Simulation summary

harmonic transition-state theory on RPBE//rev-vdW-DF2 predicts that the reaction Mo(PF3)6* → Mo(PF3)5* + PF3* on Mo(110) precovered with 6.8 O per nm² (1.75 nm² cell) has a log10 γ (reaction probability per gas-phase collision with the surface, no blocking by the layer, 300 °C) of -22.0.

harmonic transition-state theory on optB88-vdW//rev-vdW-DF2 predicts that the reaction Ru(tmm)(CO)3* → Ru(tmm)(CO)2* + CO* on Ru(10-15) precovered with 8.9 CO per nm² (1.69 nm² cell, tmm: trimethylenemethane) (remark: the same calculation in rev-vdW-DF2 missed its lab check on clean surfaces' barriers; may be too fast, as any rise to the separated fragments isn't counted) has a log10 γ (reaction probability per gas-phase collision with the surface, no blocking by the layer, 300 °C) of 0.0.

harmonic transition-state theory on optB88-vdW//rev-vdW-DF2 predicts that the reaction HI* → H* + I* on Rh(111) precovered with 1.9 (EtCp) per nm² (in-plane cell area 1.57 nm²) (remark: the same calculation in rev-vdW-DF2 missed its lab check on clean surfaces' barriers; any barrier to entering the layer is left out; the saddle is mainly another motion than the bond's breaking) has a log10 γ (reaction probability per gas-phase collision with the surface, no blocking by the layer, 300 °C) of 0.0.

harmonic transition-state theory on r²SCAN+rVV10//rev-vdW-DF2 predicts that Si2H6* → SiH3SiH2* + H* on Cl-precovered Ni/Si-terminated NiSi(111) (6.9 Cl/nm²) (in-plane cell area 1.16 nm²) (remark: the same calculation in rev-vdW-DF2 missed its lab check on clean surfaces' barriers; the surface itself rearranges; any barrier to entering the layer is left out) has a log10 γ (reaction probability per gas-phase collision with the surface, no blocking by the layer, 300 °C) of -0.1.

harmonic transition-state theory on rev-vdW-DF2 predicts that the reaction Al(CH3)2Cl* → Al(CH3)Cl* + CH3* on Al-terminated θ-CuAl2(001) precovered with 2.2 Me-amd per nm² (1.83 nm² cell, Me-amd: N,N'-dimethylacetamidinate) (remark: this method missed its lab check on clean surfaces' barriers; the layer has a lower arrangement that the search missed; the barrier may be too high, as the path starts above the reactants' lowest state; counts from the reactant's rearranged layer; the top may be too high, as its layer is in a higher form than the reactant's; may be too fast, as any rise to the separated fragments isn't counted) has a log10 γ (reaction probability per gas-phase collision with the surface, no blocking by the layer, 300 °C) of -1.7.

harmonic transition-state theory on optB88-vdW//rev-vdW-DF2 gives the reaction HCOOH* → HCO* + OH* on Ir(111) precovered with 2.5 Me-amd per nm² (1.61 nm² cell, Me-amd: N,N'-dimethylacetamidinate) (remark: the same calculation in rev-vdW-DF2 missed its lab check on clean surfaces' barriers; any barrier to entering the layer is left out) a log10 γ (reaction probability per gas-phase collision with the surface, no blocking by the layer, 300 °C) of -0.8.

harmonic transition-state theory on rev-vdW-DF2 gives the reaction RhF6* → RhF5* + F* on Si-terminated MnP-type RhSi(011) (axes b < a < c) precovered with 7.6 I per nm² (1.58 nm² cell) (remark: this method missed its lab check on clean surfaces' barriers; the layer rearranges into a higher form than its reference, and a lower one may exist; any barrier to entering the layer is left out; may be too fast, as any rise to the separated fragments isn't counted) a log10 γ (reaction probability per gas-phase collision with the surface, no blocking by the layer, 300 °C) of 0.0.

harmonic transition-state theory on RPBE//rev-vdW-DF2 gives the reaction ScCp3* → Sc(cyclo[CCHCHCHCH])Cp2* + H* on Al/Sc-terminated Al3Sc(111) precovered with 10.3 Sc per nm² (in-plane cell area 2.03 nm²) (remark: the barrier may be far too high, as the top wasn't joined to the reactant; no saddle, as the path falls straight to the products; may be too fast, as any rise to the separated fragments isn't counted; further bonds break past the saddle) a common logarithm of the reaction probability per molecule striking the surface from the gas at 300 °C of 0.0.

harmonic transition-state theory on RPBE//rev-vdW-DF2 predicts that the decomposition of SiH2Cl2* to SiH2Cl* + Cl* over silicon-terminated TaSi2(10-12) with preadsorbed iodine (6.5 atoms/nm²) (in-plane cell area 1.53 nm²) (remark: the layer rearranges into a higher form than its reference, and a lower one may exist; the search may have missed a lower arrangement of the layer) has a log10 γ (reaction probability per gas-phase collision with the surface, no blocking by the layer, 300 °C) of -32.6.

harmonic transition-state theory on r²SCAN+rVV10//rev-vdW-DF2 predicts that the reaction Ni(CH2CHCH2)(Cp)* → Ni(Cp)* + CH2CHCH2* on Al/Ni-terminated NiAl(110) precovered with 12.8 Al per nm² (in-plane cell area 0.94 nm²) (remark: the same calculation in rev-vdW-DF2 missed its lab check on clean surfaces' barriers; the barrier may be far too high, as the path may not begin at the reactant's lowest pose; the surface itself rearranges; may be too fast, as any rise to the separated fragments isn't counted) has a common logarithm of the reaction probability per molecule striking the surface from the gas at 300 °C of -2.8.

harmonic transition-state theory on optB88-vdW//rev-vdW-DF2 gives the SiCl4* → SiCl3* + Cl* step on Ni-terminated δ-Ni2Si(100), indexed with b < a < c, at an O precoverage of 7.6 nm⁻² (in-plane cell area 1.05 nm²) (remark: the same calculation in rev-vdW-DF2 missed its lab check on clean surfaces' barriers; the layer has a lower arrangement that the search missed; the surface itself rearranges; counts from the reactant's rearranged layer; may include a further rebuilding of the surface; any barrier to entering the layer is left out) a log10 γ (reaction probability per gas-phase collision with the surface, no blocking by the layer, 300 °C) of -4.0.